Computed values

* clean Si(001)-2×1, reaction SiH2Br2(g) → SiH2Br* + Br* (dissociative adsorption; the two halves go to the two atoms of one dimer) at whichever two nearby dimer atoms give the lowest path (bare Si and bare Si), 2.36 nm² cell: rev-vdW-DF2//r²SCAN+rVV10 (remark: not checked against measurements) binding energy before reaction (negative if bound) -0.55 eV, overall reaction energy, from the separated reactants to the product -2.42 eV
* hydroxylated α-cristobalite SiO2(101) with 4.9 single silanols per nm², reaction O-H* + Si(nPr)(OMe)3 → O-Si(nPr)(OMe)2* + MeOH (first ligand exchange), 1.63 nm² slab cell: r²SCAN+rVV10 (remark: not checked against measurements) binding energy before reaction (negative if bound) -1.08 eV, energy change on going from the separated reactants to the separated products -0.79 eV, energy of reaction from isolated reactants to isolated products, at the best site identified -0.96 eV, pre-desorption reaction energy, from separated reactants to adsorbed products -1.21 eV, energy of desorption of the gaseous product 0.42 eV
* otherwise H-covered Si(110), reaction SiH3CH3(g) → SiH2CH3* + H* (dissociative adsorption) at two bonded surface atoms (bare Ge and bare Ge), 1.25 nm² cell: HSE06-D3(BJ)//r²SCAN+rVV10 with a ωB97M-V cluster correction (remark: not checked against measurements) binding energy before reaction (negative if bound) -0.50 eV, overall reaction energy, from the separated reactants to the product -1.87 eV